We ran r2SCAN on HSE06 geometries on Ca on Y's site next to N on O's site in cubic Y2O3 [Ia-3] (charge +2, spin 1, on the Y site with 6 O at a mean 2.28 Å, about C1 symmetry, nucleus: Y with 5 O at 2.16 to 2.31 Å and 1 N at 2.70 Å, 2.7 Å from the atom with the most spin) (remark: the isotropic part lacks core polarization) and found that its isotropic part of the ⁸⁹Y hyperfine tensor is -2.70 MHz and its ⁸⁹Y uniaxial hyperfine constant (A∥ − a_iso)/2 is -1.12 MHz.